HSE06 predicts that the (110) surface of NpO2 in Fm-3m (3.8 Å film) has a maximum atom-resolved spin moment of 2.978 μB. PBEsol predicts that the Lu_Sr defect in tetragonal SrWO₄ (25% Lu doping) (remark: doubtful: differences from other cells or methods may come from unequal k-meshes, smearings or other settings) has a maximum atom-resolved spin moment of 0.176 μB. PBEsol predicts that AmOBr in #129 has a maximum atom-resolved spin moment of 5.315 μB. r2SCAN gives the (112̄0) surface of FeCo₄Ni₃ in #160 (3.7 Å thick layer) a maximum atom-resolved spin moment of 3.213 μB. r2SCAN gives Ga20SnP15Sb6 in Cm (remark: doubtful) a maximum atom-resolved spin moment of 0.056 μB. HSE06 gives SrNi2ZnF8 in Cmmm a maximum atom-resolved spin moment of 1.805 μB. PBEsol predicts that DyTaO₄ in #13 (remark: not the ground state) has a maximum atom-resolved spin moment of 4.853 μB. PBEsol gives a neutral C vacancy (5-fold site) in CsNaC2 in Pbcm (32-atom cell) (remark: doubtful: differences from other cells or methods may come from unequal k-meshes, smearings or other settings) a maximum atom-resolved spin moment of 1.405 μB.